Calculated properties

Within ωB97X-D3(BJ), the precursor complex in the gas-phase ligand metathesis of Nb(CH3)3Cl2 with AlH3 giving NbH(CH3)2Cl2 and AlH2(CH3) (singlet spin state) is found to have a Nb-C distance (bond that the reaction breaks) of 2.14 Å, a Nb-C Mayer bond order (bond that the reaction breaks) of 1.16, a Al-H distance (bond that the reaction breaks) of 1.66 Å, a Al-H Mayer bond order (bond that the reaction breaks) of 0.44, a Nb-H distance (bond that the reaction forms) of 1.87 Å and a Nb-H Mayer bond order (bond that the reaction forms) of 0.49.

Within ωB97X-D3(BJ), the gas-phase ligand exchange NbF5 + Al(CH3)3 → Nb(CH3)F4 + Al(CH3)2F is found to have a Nb-C distance (new bond in the first product) of 2.12 Å, a Nb-C Mayer bond order (new bond in the first product) of 1.11, a Hirshfeld charge on the Nb in the first product of 1.06 e, a Al-F distance (new bond in the second product) of 1.67 Å, a Al-F Mayer bond order (new bond in the second product) of 1.06 and a Hirshfeld charge on the Al in the second product of 0.65 e.

gaseous Nb(tBu)F4 was studied in PBE0-D3(BJ), where its Nb-C distance (centre to ligand) equals 2.151 Å, its shortest Nb-F distance (centre to ligand) equals 1.847 Å, its longest Nb-F distance (centre to ligand) equals 1.873 Å, its intrinsic atomic orbital charge on the central Nb equals 2.00 e and its Bader charge on the central Nb equals 2.83 e.

Within ωB97X-D3(BJ), gaseous NbMe3⁺ (doublet, cation of: trimethylniobium) is found to have a Nb-C distance (center to ligand) of 2.058 Å and a C-Nb-C angle of 112 degrees.

Within ωB97X-D3(BJ), the transition structure for formation of Nb(CH3)2Cl3 and SiH2ClCH3 via gas-phase ligand exchange of Nb(CH3)3Cl2 with SiH2Cl2 (along the singlet reaction coordinate) is found to have a Nb-C distance (breaking bond) of 2.19 Å, a Nb-C Mayer bond order (breaking bond) of 0.86, a Si-Cl distance (breaking bond) of 2.21 Å, a Si-Cl Mayer bond order (breaking bond) of 0.80, a Nb-Cl distance (forming bond) of 2.74 Å and a Nb-Cl Mayer bond order (forming bond) of 0.40.